ordered AgIn0.5Ga0.5S2 (space group No. 40) was studied in DFT (PBE), where its ρ_calc equals 4.587 g cm⁻³, its mean nearest-neighbour distance equals 2.392 Å, its lattice parameter along the a axis equals 8.116 Å, its unit-cell edge length b equals 8.225 Å, its cell parameter along the c axis equals 11.46 Å and its mean S-site bond distance (CN = 4) equals 2.499 Å. Within DFT (r2SCAN), TiTaC2 (space group No. 59) is found to have a frequency of the lowest Γ-point optical mode (negative values denote imaginary frequencies) of 121.3 cm⁻¹. ordered Si0.125Ge0.875 (space group No. 215) (+1.6% biaxial (111) strain at constant perpendicular cell length) was studied in Tersoff (force field) (remark: without LO-TO splitting), where its top zone-centre optical mode equals 400 cm⁻¹. α-Ga4GeO8 (space group C2/m) (at 6 GPa) was studied in HSE06@PBE, where its calculated bandgap energy equals 4.07 eV. Within DFT (PBEsol), Sc4In3N7 (space group R-3m) (R-3m order with 29% unlike pairs) is found to have a ΔEf of -1.31 eV/atom. MnFeCr4S8 (space group No. 216) (under uniaxial strain of -2% in the [110] direction) was studied in DFT (PBEsol) (remark: not the ground state; doubtful: the average over energy may be far from the value at the Fermi level itself, and can even change the other way), where its average DOS within approximately ±0.4 eV of the Fermi level equals 0.527 states/eV per atom and its spin polarization near the Fermi level equals -21.48 %. Within rigid-ion Morse (force field), Ba2ZrTiO6 (space group Fm-3m) (remark: without LO-TO splitting) is found to have a top zone-centre optical mode of 856 cm⁻¹. Within MACE-MPA-0 (machine-learned potential), EuGe2-type barium disilicide ([11-20], [0001] shear strain component = +4.5%) is found to have a frequency of the lowest Γ-point optical mode (negative values denote imaginary frequencies) of 115.3 cm⁻¹. Cs2KNiF5 (space group No. 127) was studied in PBE+U, where its net spin moment equals 0.22 μB per atom. MgAuGa (space group No. 189) (biaxially strained by +1% in the (11-20) plane) was studied in DFT (r2SCAN), where its perpendicular strain ε⊥ along the (11-20) normal equals -0.766 %. Within DFT (PBEsol), Ag2Ni3 (space group No. 166) (remark: doubtful) is found to have a net spin moment of 0.32 μB per atom. Within PET-OMat-S (machine-learned potential), NiPtAl6 (space group P-6m2) is found to have a C11 of 128.9 GPa, a C12 of 164.9 GPa, a C13 of 55.58 GPa, a C33 of 199.9 GPa and a C44 of 21.89 GPa. SnWS4 (space group Imma) (+1% biaxial strain in the (001) plane) was studied in DFT (PBE), where its V/N equals 24.1 Å³/atom. Within rigid-ion Morse (force field), Mg2ZnO3 (space group No. 156) (biaxially strained by -0.8% in the (0001) plane) is found to have an E_strained − E_unstrained of 0.681 meV per atom and a half-trace of the in-plane stress tensor (compression negative) of -1.191 GPa. Within DFT (PBEsol), rock-salt niobium nitride (remark: doubtful) is found to have an average electron speed at the Fermi level of 8.446 10⁵ m/s. Within GFN1-xTB (tight binding), ordered Al0.5Ga0.5As (space group No. 8) is found to have a V/N of 22.8 Å³/atom.